Calculated properties

According to r²SCAN, HfNi2Si2 in #139 has a mean atomic volume of 13 Å³/atom.
At the GGA-PBEsol level, Pb2Sn2Se2TeS in #8 (uniaxial strain ε = +0.8% along [010]) shows a mean atomic volume of 28 Å³/atom.
According to PET-MAD-S 1.6 (machine-learned potential), Cd3HgS2Se2 in #160 (biaxially strained by +3% in the (10-10) plane) has a mean atomic volume of 28 Å³/atom.
According to r²SCAN, AgPbSeF in #129 (biaxially strained by -0.5% in the (001) plane) has a mean atomic volume of 20 Å³/atom.